- Ta2N(10-10) (P-31m) grown on ZrSe3(001) (P21/m): r²SCAN+rVV10 shortest film–substrate distance 2.51 angstrom, interface dipole potential step ΔV -0.570 eV
- Fm-3m Ir(111) on Fm-3m Al(111): r²SCAN+rVV10 W_sep 5.84 J/m2, shortest film–substrate distance 2.53 angstrom, Φ(Ir) − Φ(Al) 1.44 eV
- NbSe2/single-layer Sb2Te3 junction: r²SCAN+rVV10 unrelaxed interfacial cleavage energy 0.314 J/m2, interlayer distance 3.33 angstrom, contact work function 5.79 eV, shift of the vacuum level caused by the 2D overlayer -0.801 eV
- Cu2SiS3(010) (Cc) grown on SrZrO3(110) (Pm-3m): r²SCAN+rVV10 W_sep 1.50 J/m2, shortest film–substrate distance 1.63 angstrom, interface dipole potential step ΔV 1.57 eV
- hexagonal W2Ni3P [P63/mmc]: r²SCAN bulk modulus B0 295 GPa
- MnAs(10-10) (P63/mmc) grown on CaS(100) (Fm-3m): r²SCAN+rVV10 (remark: this method failed a lab check: work of separation) W_sep 0.390 J/m2
- amorphous Al2Hf2O7 on GaN: r²SCAN with hybrid band edges (remark: a learned potential made the glass) valence-edge offset (barrier for holes from GaN into Al2Hf2O7) 1.13 eV
- P63/mmc V2AlC(0001) on F-43m AlSb(110): r²SCAN+rVV10 with HSE06 band edges (remark: this method failed a lab check: a barrier's change between two metals on one substrate) ΦBn 0.850 eV, ΦBp 0.704 eV
- Fm-3m LiCl(100) on Pnma LaBO3(101): r²SCAN+rVV10 with HSE06 band edges valence band offset ΔEv (positive if lower in LaBO3) -0.272 eV, conduction band offset ΔEc (positive if lower in LaBO3) 0.888 eV
- MnPd(001) (P4/mmm)/CaZrO3(010) (Pnma) Schottky contact: r²SCAN+rVV10 with HSE06 band edges (remark: this method failed a lab check: a barrier's change between two metals on one substrate) ΦBn 1.24 eV, ΦBp 4.39 eV
- FeCo(110) (Pm-3m)/NaCl(100) (Fm-3m) Schottky contact: r²SCAN+rVV10 with HSE06 band edges (remark: this method failed a lab check: a barrier's change between two metals on one substrate) ΦBn 2.62 eV, ΦBp 4.06 eV
- HfRuRhIn [F-43m]: r²SCAN volume 16.5 Å^3/atom
- Fm-3m NaI(100) on R-3m TlSbTe2(10-14): r²SCAN+rVV10 W_sep 0.389 J/m2, shortest film–substrate distance 3.19 angstrom, interface dipole potential step ΔV -0.147 eV
- Si1−xGex (x = 0.90625)/Si1−xGex (x = 0.6875) heterojunction, pseudomorphic on Si0.375Ge0.625(001): HSE06 + SOC conduction band offset ΔEc (positive if lower in Si0.09375Ge0.90625) -0.0873 eV, valence band offset ΔEv (positive if lower in Si0.3125Ge0.6875) 0.229 eV, calculated bandgap of Si0.09375Ge0.90625 0.802 eV, calculated bandgap of Si0.3125Ge0.6875 0.944 eV
- LiI(110) (Fm-3m) on AgScSe2(10-10) (P-3m1): r²SCAN+rVV10 with HSE06 band edges valence band offset ΔEv (positive if lower in AgScSe2) -1.77 eV, conduction band offset ΔEc (positive if lower in AgScSe2) 1.84 eV
- Ni2Si(001) (Pnma)/InF3(10-14) (R-3c) Schottky contact: r²SCAN+rVV10 with HSE06 band edges (remark: this method failed a lab check: a barrier's change between two metals on one substrate) ΦBn 1.70 eV, ΦBp 4.74 eV
- Fm-3m KF(100) on P63mc GaN(11-20): r²SCAN+rVV10 with HSE06 band edges valence band offset ΔEv (positive if lower in GaN) -4.92 eV, conduction band offset ΔEc (positive if lower in GaN) 0.284 eV
- ZrTe2(0001) (P-3m1) grown on ZrSiS(001) (P4/nmm): r²SCAN+rVV10 W_sep 0.336 J/m2, shortest film–substrate distance 3.59 angstrom, Φ(ZrTe2) − Φ(ZrSiS) 0.262 eV
- NbSi2 on InAlAs2(110): r²SCAN energy per unit interface area 1.63 J/m2
- MgO2H2(0001) (P-3m1) grown on SrMg2N2(0001) (P-3m1): r²SCAN+rVV10 W_sep 1.38 J/m2, shortest film–substrate distance 1.03 angstrom, interface dipole potential step ΔV -1.59 eV
- Ir(001)/LiF(001) interface: r²SCAN+rVV10 interfacial distance 2.96 angstrom
- K3Mo4O12 [Im-3m]: r²SCAN mass per unit volume 4.91 g/cc, formation energy with respect to competing phases 26 meV/atom, cohesive energy Ec 5.31 eV atom⁻¹, DOS(EF) 0.19 per eV per atom
- CdS(11-20) (P63mc) grown on Ba2ZrS4(001) (I4/mmm): r²SCAN+rVV10 W_sep 0.887 J/m2, shortest film–substrate distance 2.63 angstrom, interface dipole potential step ΔV 2.07 eV
- Cu3Sn(100) (Pmmn)/K2Se(111) (Fm-3m) Schottky contact: r²SCAN+rVV10 with HSE06 band edges (remark: this method failed a lab check: a barrier's change between two metals on one substrate) ΦBn 1.41 eV, ΦBp 1.55 eV